Computed values

Crystal  Space group  Case  experiment  Method  Remark  Static dielectric constant
ordered Cd0.5Zn0.5S0.5Se0.5  P3m1, trigonal  -  -  r2SCAN+D3(BJ)  -  9.0
Ca2CO4  Pnma  on the lattice of Ca2SiO4  -  r2SCAN+D3(BJ)  -  14.0
lutetium copper oxide LuCuO2  P63/mmc, hexagonal  -  -  DFT-PBEsol  -  11.3
sodium bismuth titanium oxide NaBiTi2O6  Pmm2, orthorhombic  -  Bi0.5Na0.5TiO3 (alloy, R3c): static permittivity = 302.6 (ceramic, at 1 kHz)  DFT-PBEsol  doubtful: it relaxed to a cell whose proportions differ from the given one's by over 8%  35.5